With r2SCAN-D4//ωB97X-D3(BJ), we obtain for the gas-phase ligand exchange TiI4 + BCl3 → TiClI3 + BCl2I (remark: not checked against measurements) an enthalpy of the singlet transition state for step 2 of 2 relative to the separated reactants at 298 K of 59.8 kJ/mol.
With DFT-HSE06, we obtain for Zn on Al's site in α-Al2O3 (space group R-3c) (charge 0, spin 1/2, about C1 symmetry, nucleus: O with 3 Al at 1.89 to 1.99 Å and 1 Zn at 2.08 Å, with the most spin) a ¹⁷O principal hyperfine coupling constant (smallest in magnitude) of 17.5 MHz, a principal component of A(¹⁷O) with the second-largest magnitude of 17.6 MHz, a ¹⁷O A-tensor eigenvalue of largest magnitude of -155 MHz and a core-polarisation term of the isotropic ¹⁷O HFCC of 48.4 MHz.
Calculations on the reaction Pt(CH2)* → Pt* + CH2* on Pt(111) with harmonic transition-state theory on optB88-vdW//rev-vdW-DF2 (remark: the same calculation in rev-vdW-DF2 missed its lab check on barriers) yield a log10 of the forward rate coefficient in s⁻¹ at 200 °C of 4.8, a log10 of the forward rate coefficient in s⁻¹ at 300 °C of 6.2, a log10 of the forward rate coefficient in s⁻¹ at 400 °C of 7.2 and a log10(k_rev/s⁻¹) at 300 °C, per site at unit coverages of 9.0.
Calculations on Au incorporated on the Si sublattice (AuSi) in alpha-quartz SiO2 (space group No. 154) (net spin 2 μB at charge +1 and 1 μB at charge 0) with DD-r2SCAN (remark: such values missed their lab check) yield a relaxation energy in charge state +1, from the equilibrium geometry of charge state 0 of 1.21 eV, an electron–phonon coupling strength (Huang–Rhys factor) in charge state +1, from the geometry of charge state 0 of 48, a ħΩ (charge +1, +1/0 configuration coordinate) of 19 meV, a relaxation energy in charge state 0, from the equilibrium geometry of charge state +1 of 1.33 eV, an electron–phonon coupling strength (Huang–Rhys factor) in charge state 0, from the geometry of charge state +1 of 49 and a ħΩ (charge 0, +1/0 configuration coordinate) of 22 meV.
With DFT-r2SCAN, we obtain for a Ga atom (bonded to 3 O and 1 H; to 4 O without the defect; 1.66 Å from the defect) at an O vacancy holding one H (charge +1; as H on metal; the missing O was bonded to 1 In and 2 Ga; nearest metals Ga at 1.7 Å, Ga at 1.9 Å, In at 2.2 Å, Ga at 3.4 Å and In at 3.4 Å) in non-crystalline In–Ga–Zn oxide with [In]:[Ga]:[Zn] = 1:4:1 (remark: not checked against measurements; a learned potential made the glass; without the cell's charged background, about 0.2 eV higher per unit of positive charge; with the core hole its sign may differ) an initial-state Ga 1s core-level binding energy shift relative to the Ga average in the defect-free film of 0.64 eV and a Ga 1s BE shift (initial state only, same atom, defective minus pristine) of 0.94 eV.
With r2SCAN+rVV10, we obtain for the reaction Ru(tmm)(CO)3 → C7H5O3Ru* + H* (by C-H scission; Ru(tmm)(CO)3 = tricarbonyl(trimethylenemethane)ruthenium) at a full inhibitor layer of acetylacetone (enol) (bound by Hacac → C5H7O2* + ½ H2; 3.3 per nm²), less one molecule per cell, on Mo(110) (clean surface) (1.54 nm² cell) a Bader charge of the reacting C atom at the transition state of -0.53 e and a Bader charge of the reacting H atom at the transition state of -0.11 e.
With r2SCAN+rVV10, we obtain for the reaction Si-CH3 + HF → Si-F + CH4 of one molecule with one Si-CH3 bond in Si27C18O45H54 model of organosilicate glass (SiCOH) with a methyl-to-silicon ratio of 2:3 (at one 1.84 Å bond picked as typical, with the attacked Si bonded to 3 O and 1 C, and the leaving C to 3 H and 1 Si at angles of 110°, 111° and 111° to the bond, at the transition state) (remark: the glass is a bond-switching model) a partial charge of the attacked silicon from Bader analysis of 3.20 e, a Bader charge on the leaving C atom of -0.73 e, a Bader charge on the F atom of the molecule of -0.79 e and a net atomic charge of the transferred H from Bader analysis of 0.47 e.
With ωB97M-V//ωB97X-D3(BJ), we obtain for the gas-phase dissociative electron attachment e⁻ + Rh(acac)(CO) → Rh(CO)⁻ + acac (acac: acetylacetonato) (remark: not checked against measurements) a thermochemical reaction threshold ΔE(0 K) of 2.47 eV.
With r2SCAN+rVV10, we obtain for a C atom (bonded to 3 H and C) of intact adsorbed BuSH on amorphous HfO2 with 6.7 OH per nm² (coverage 0.84 per nm²) (remark: one small patch, and a learned potential made the glass) an internuclear distance of the carbon-hydrogen bond of 1.09 Å, a length of the C–C bond of 1.52 Å and a height above the topmost non-hydrogen atom of the adsorbate-free surface of 1.0 Å.
Calculations on a pair of neutral Ar and Ti atoms in vacuum (lowest electronic state found, relative to the separate atoms) with scalar-relativistic CCSD(T) (remark: not checked against measurements) yield an interatomic potential energy U(r) at r = 0.5 Å of 863.2 eV, an interatomic potential energy U(r) at r = 0.7 Å of 324.1 eV, an interatomic potential energy U(r) at r = 0.8 Å of 199.0 eV, an interatomic potential energy U(r) at r = 0.9 Å of 124.7 eV, an interatomic potential energy U(r) at r = 1 Å of 83.25 eV and an interatomic potential energy U(r) at r = 1.1 Å of 58.68 eV.
Calculations on NaCl-type Al0.67Sc0.33N with beryllium substituting for 4.17% of the cations and oxygen for 4.17% of the anions (stress-free, one quasi-random Al30Sc16Be2N46O2 cell) with HSE06 on r2SCAN+rVV10 geometries (remark: not checked against measurements) yield a ΔE_VBM with respect to the wurtzite phase (aligned at anion sites) of 1.06 eV and a ΔE_c relative to wurtzite (anion-aligned) of -0.85 eV.
Calculations on La/Cl co-substituted rutile TiO2 (1 Ti-site La and 1 O-site Cl per 8 f.u.) (lowest arrangement found, stress-free, space group Imm2, the ideal rutile cell's axes a ≤ b, single domain at 0 K and fixed strain) with r2SCAN+rVV10 with PBEsol's Born charges and ε∞ (remark: this method missed its lab check; the cell is polar, so this may be a frozen ferroelectric's response; undoped rutile TiO2 comes out much too soft) yield a smallest principal component of the static permittivity tensor of 16.2, a middle eigenvalue of the static dielectric tensor of 37.3 and a maximum principal static relative permittivity of 86.1.
Calculations on (cyclopentadienyl)tris(dimethylamido)hafnium adsorbed on a full inhibitor layer of methanesulfonic acid (bound by MeSO3H → CH3SO3* + ½ H2; 6.1 per nm²), less one molecule per cell, on bare W(110) (1.48 nm² cell) with rev-vdW-DF2//r2SCAN+rVV10 (remark: not checked against measurements) yield an E_ads of the molecule (negative = bound) of -0.71 eV.
Calculations on Ir (space group No. 225) (in shear on (111) along [11-2], other stresses relaxed) with DFT-r2SCAN yield a small-strain shear modulus of 214 GPa.
With DFT-r2SCAN, we obtain for an O atom (bonded to 1 In, 1 Ga and 1 Zn; 2.84 Å from the defect) at an O vacancy holding one H (charge +1; as H on metal; the missing O was bonded to 2 In, 1 Ga and 1 Zn; nearest metals In at 2.0 Å, Zn at 2.1 Å, Ga at 2.2 Å, In at 2.8 Å and Zn at 3.2 Å) in glassy InGaZnO4 (remark: such values missed their lab check; a learned potential made the glass) a ¹⁷O quadrupole coupling C_Q (eQV_zz/h) of 4.92 MHz and a η_Q of 0.51.
Calculations on the gas-phase dissociation H3PO3 → PO(OH)2 + H (parent molecule: phosphonic acid) with B2GP-PLYP-D3(BJ)//ωB97X-D3(BJ) (remark: not checked against measurements) yield a BDE at 0 K of 3.86 eV.
Calculations on SiHBr3 adsorbed on Si-terminated Mo3Si(110) with detailed balance with unit sticking on rev-vdW-DF2 (remark: this method missed its lab check on binding energies; some starts fell apart, so it may be short-lived) yield a log₁₀ of the desorption rate coefficient in s⁻¹ at 200 °C of 10.9, a log₁₀ of the desorption rate coefficient in s⁻¹ at 300 °C of 11.8 and a log₁₀ of the desorption rate coefficient in s⁻¹ at 400 °C of 12.4.
With PBEsol + Kubo-Greenwood, we obtain for antisite disorder in Ti3Al (space group P63/mmc) (long-range order parameter 0.75, where 1 is ordered and 0 random, atoms at rest, averaged over directions) (remark: not checked against measurements; unreliable and perhaps mostly an artifact, as the method gives even the perfect crystal a sizable resistivity; the host has few or slow carriers, so it may be off severalfold) an electrical resistivity in the T → 0 limit of 187 micro-ohm cm.
Calculations on the elementary step HN(CH3)2* + * → N(CH3)2* + H* on NbSi2(10-12) with Si termination with r2SCAN+rVV10//rev-vdW-DF2 (remark: not checked against measurements) yield a Δ_rE for separately adsorbed species of -0.70 eV.
Calculations on GaN, layered hexagonal, buckling suppressed by constraint, cation-site dopants Ca (25%) and Si (25%) (stress-free, one quasi-random Ga24Ca12Si12N48 cell) with r2SCAN+rVV10 yield a unit-cell volume per cation site of 24.17 Å3 and an axial ratio c/a of 1.426.
With ωB97X-D3(BJ), we obtain for the addition reaction CrO2Cl2 + NH3 → CrO(NH2)(OH)Cl2 in the gas phase an activation entropy at 298 K and 1 bar relative to the separated reactants on the singlet surface of -148.5 J/(mol K) and a ΔZPE‡ (singlet, relative to separated reactants) of -1.6 kJ/mol.
With DFT-r2SCAN, we obtain for a free-standing 3.03 nm thick (110) film of Cu (space group Fm-3m) (24 atomic layers, 300 K, current along [1-10]) (remark: not checked against measurements) a ballistic electrical conductance per unit transverse length of 44.6 G₀/nm, a specific ballistic conductance G_b/A of 1.14 ×10¹⁵ S/m², a ballistic conductance per unit area relative to bulk of 0.970 and a CRTA conductivity divided by the bulk value at identical τ of 0.920.
With DFT (LDA), we obtain for P21/c ZrO2 co-doped with 12.5% Y on the cation sublattice and 6.25% F on the anion sublattice (stress-free, one quasi-random Zr28Y4O60F4 cell) a mean static relative permittivity at constant strain of 18.3, a lowest principal static dielectric constant at constant strain of 15.6, an intermediate principal low-frequency dielectric constant at constant strain, ionic plus electronic of 19.2 and a highest principal static k value at fixed strain of 20.1.
With transition-state theory on HSE06-D3(BJ)//r2SCAN+rVV10, we obtain for HfCl4 adsorbed on a full inhibitor layer of butanethiol (bound by BuSH + OH* → C4H9S* + H2O; 5.7 per nm²) on wurtzite-structure (B4) CoO(0001) with 5.7 bridging OH per nm², standing in for the native oxide of cobalt (1.40 nm² cell, gas at 10 Pa) (remark: not checked against measurements; with estimated vibrations) a log10 θ_eq of the intact molecule at 250 °C, neglecting reactions of -9.9.